Computed values

Compound & Space group & Method & E$_{exf}$ [meV/Å²] & Exfoliation energy per atom [meV atom⁻¹] & Vacuum level shift ΔE$_{vac}$ across the layer [eV] & Layer thickness z$_{max}$ − z$_{min}$ from atomic coordinates [angstrom] & Strain ε of the layer when freed from the bulk [%] \\
\hline
CeYO2I2 & P4mm, #99 & r²SCAN+rVV10 & 16.1 & 43 & 0.23 & 6.05 & 0.0 \\